Computed values

Crystal  Space group  Case  experiment  Method  Remark  Result
Ge2STe  Cm  -1% biaxial strain in the (001) plane  -  PET-MAD-S 1.6 (machine-learned potential)  doubtful: it relaxed to a cell whose proportions differ from the given one's by over 8%  volume 24.6 Å³ per atom
PdAu$_2$Ga  No. 69  -  -  PET-OMat-S (machine-learned potential)  -  bulk modulus 125 GPa
RbCdCl$_3$  No. 194  (10-10) biaxial strain, ε = +1.5%  -  HSE  -  calculated band gap 4.85 eV
HfZrRe$_4$  No. 216  -  -  PET-OMat-S (machine-learned potential)  -  bulk modulus 242 GPa
β-HgS  F-43m  +3% biaxial strain in the (001) plane  unstrained HgS (zincblende, F-43m): density = 7.7 g/cm³ (300 K)  r²SCAN  -  density 7.346 g/cm³; mean distance to the nearest neighbour 2.579 Å; shortest distance from Hg to its first shell of neighbours 2.579 Å; longest distance from Hg to its first shell of neighbours 2.579 Å; strain normal to the (001) plane -4.836 %
fergusonite LuNbO4  C2/c  +0.8% uniaxial strain along [100]  -  r²SCAN  -  energy relative to the unstrained cell 0.265 meV/atom; uniaxial stress, positive in tension 0.869 GPa
TiNb$_5$N$_6$  No. 189  -  -  GGA-PBEsol  -  formation energy -1.41 eV per atom
MoCu$_3$  No. 194  lattice fixed to that of MoIr$_3$  -  r²SCAN  -  resistivity from phonons at 300 K (in the basal plane) 90.65 μΩ cm; resistivity from phonons at 300 K (along c) 81.51 μΩ cm; electron-phonon coupling constant λ 0.505; electrons' mean free path at 300 K 2.106 nm
ZnAlAsSe  No. 160  -  -  GGA-PBEsol  -  elastic constant C13 38.13 GPa; elastic constant C33 129.9 GPa; elastic constant C44 29.99 GPa; Poisson's ratio (Hill average) 0.285; longitudinal speed of sound in a polycrystal 5.020 km/s; transverse speed of sound in a polycrystal 2.750 km/s
Pd6Au2Zn3Cd  I4mm  -  -  rev-vdW-DF2  doubtful: it includes the strain energy of another functional's geometry  formation energy -0.39 eV per atom
FeSi2  Fmmm  -  FeSi2 (Cmce): formation enthalpy = -18.6 kcal/mol (298 K)  HSE  -  formation energy -0.03 eV per atom
BaZn$_2$BiP  No. 22  -  -  r2SCAN+SOC  -  density of states within about 0.4 eV of the Fermi level 0.247 states/eV per atom